gaseous Hf(NiPr2)(OMe)3 (name: (diisopropylamido)trimethoxohafnium) was studied in G0W0@ωB97X-D3(BJ)//ωB97X-D3(BJ) (remark: not checked against measurements), where its binding energy of occupied level 25, counted from the highest, with levels of like energy grouped equals 24.7 eV, its binding energy of occupied level 26, counted from the highest, with levels of like energy grouped equals 26.9 eV and its binding energy of occupied level 27, counted from the highest, with levels of like energy grouped equals 29.8 eV.